Calculated properties

## NaYBe13Se15 (P-6c2)
HSE06 results
calculated direct gap E_g^dir: 1.33 eV
ρ_calc: 4.46 g/cc
decomposition energy (negative if stable): 524 meV atom⁻¹

## triclinic W₇VAlCa₇Sr₁₆O₄₈ (P1)
r2SCANh results
magnetization M: 0.00 μB/atom

## cubic Rb₃AsSe₃ (P2₁3)
r2SCAN+rVV10 results
shear modulus: 7 GPa
E: 18 GPa

## GeSi8 (F-43m), start: r²SCAN
GW (G0W0 from r2SCAN) results
calculated band gap E_g: 1.30 eV

## Hf2TaSe6 (P-31m)
r2SCAN+rVV10 results
ΔE_f: -1.30 eV/atom

## orthorhombic VSnO₄ (Cmmm)
r2SCAN+rVV10 results
volume: 10.8 Å³ per atom

## triclinic Zn₉InC₁₀N₂₀ (P1), non-spin-polarized
r2SCAN results
volume: 13.4 Å³ per atom

## triclinic GaAuF₈ (001) (P1̄)
r2SCAN+rVV10 results
ionisation energy I at the semilocal level: 10.11 eV
depth of the conduction band minimum below the vacuum level in semilocal DFT: 8.20 eV

## tetragonal AlAuPd₂ (I4/mmm)
r2SCAN results
volume: 15.2 Å³ per atom

## triclinic Th₃La₅Ge₆ (112̄) (P1)
r2SCAN results
surface energy γ: 1.06 J/m²

## monoclinic FeLaGe₂O₇ (C2)
r2SCAN results
shear modulus: 38 GPa
E: 100 GPa

## triclinic As₁₅Te₂S₁₆Br₁₅ (302̄) (P1)
r2SCAN+rVV10 results
surface energy γ: 0.20 J/m²